Calculated properties

zinc-blende gallium phosphide in F-43m, Ga vacancy, charge -1, spin 1, about C3v symmetry, nucleus: P with 4 Ga at 2.36 to 2.37 Å, 3.91 Å from the atom with the most spin, mean of 3 alike
functional: DD-PBE0 on HSE06 geometries
remark: the isotropic part lacks core polarization
isotropic ³¹P hyperfine coupling a: 9.36 MHz
axial ³¹P hyperfine coupling b (A∥ = a + 2b): 6.12 MHz

4H-silicon carbide in P63mc, P dopant on a C site complexed with a C vacancy, 4H polytype, charge 0, spin 1/2, on the hexagonal site of C and the quasi-cubic site of C, about Cs symmetry, nucleus: P with 4 Si at 2.14 to 2.26 Å, part of the defect, 3.4 Å from the atom with the most spin
functional: DD-PBE0 on HSE06 geometries
remark: this charge is never the stable one; the isotropic part lacks core polarization
isotropic ³¹P hyperfine coupling a: -23.8 MHz
axial ³¹P hyperfine coupling b (A∥ = a + 2b): -1.20 MHz

beta-silicon nitride, P dopant on a Si site complexed with a N vacancy, charge -1, spin 1/2, on the N site with 3 Si at a mean 1.74 Å, about C1 symmetry, nucleus: P with 3 N at 1.74 to 1.78 Å, part of the defect and with the most spin
functional: HSE06
remark: this charge is never the stable one; the isotropic part lacks core polarization
isotropic ³¹P hyperfine coupling a: -170 MHz
axial ³¹P hyperfine coupling b (A∥ = a + 2b): 50.2 MHz

cubic indium phosphide in F-43m, P interstitial, charge +2, spin 1/2, about C3v symmetry, nucleus: P with 3 P at 2.34 Å and 3 In at 2.91 Å, part of the defect and with the most spin
functional: PBEsol on HSE06 geometries
remark: this charge is never the stable one; the isotropic part lacks core polarization; in a test radical the isotropic part was over 25% off the all-electron value
isotropic ³¹P hyperfine coupling a: 381 MHz
axial ³¹P hyperfine coupling b (A∥ = a + 2b): 160 MHz

low quartz (silica), F dopant on an O site complexed with a P dopant on a Si site, charge +1, spin 1/2, about C1 symmetry, nucleus: P with 3 O at 1.53 to 1.55 Å, part of the defect and with the most spin
functional: r2SCAN on HSE06 geometries
remark: this charge is never the stable one; the isotropic part lacks core polarization
isotropic ³¹P hyperfine coupling a: 2936 MHz
axial ³¹P hyperfine coupling b (A∥ = a + 2b): 180 MHz